DFT results

PET-OMat-S (machine-learned potential) predicts that Bi2 Cd1 Eu2 (Cmc21) has a bulk elastic modulus of 28 GPa.